Simulation summary

Within r2SCAN ΔSCF, Mg on C's site next to Sn on C's site in C (Fd-3m) (charge -2, atom: Sn with 6 C at 1.98 to 2.35 Å and 1 Mg at 2.29 Å, part of the defect) (remark: such values missed their lab check, which had only other elements; one k-point can split like atoms by about 0.3 eV) is found to have a core-level Sn 3d binding-energy shift (relative to Sn on C's site at charge 0) of -2.26 eV, an initial-state part of the Sn 3d shift (relative to Sn on C's site at charge 0) of -2.28 eV and a final-state (screening) part of the Sn 3d shift (relative to Sn on C's site at charge 0) of 0.02 eV.